DFT-LDA run on cesium niobate (CsNbO3) in R3m (remark: doubtful) finished: hole effective mass mh* harmonically averaged over directions = 1.490 m_e
r²SCAN+rVV10 run on Ge2 S3 Se1 in Pm finished: hole effective mass mh* harmonically averaged over directions = 0.497 m_e
r²SCAN run on H2 Hf1 Se1 in R3m (remark: doubtful) finished: hole effective mass mh* harmonically averaged over directions = 0.893 m_e
r²SCAN+D3(BJ) run on W3MoO8 in Pmm2 finished: hole effective mass mh* harmonically averaged over directions = 0.491 m_e, highest Gamma-point phonon wavenumber of the calculated cell = 740.5 1/cm
optB88-vdW run on Cd1 Cs2 Na2 P2 in R-3m (remark: doubtful) finished: hole effective mass mh* harmonically averaged over directions = 1.825 m_e
MS0 run on In2ZrF6 in P-3m1 (remark: doubtful) finished: hole effective mass mh* harmonically averaged over directions = 2.837 m_e
r²SCAN run on Cu2 Mg1 Se4 Si1 in I-42m finished: hole effective mass mh* harmonically averaged over directions = 0.441 m_e
DFT-LDA run on Cd3 N4 W1 in I-42m (remark: doubtful) finished: hole effective mass mh* harmonically averaged over directions = 0.862 m_e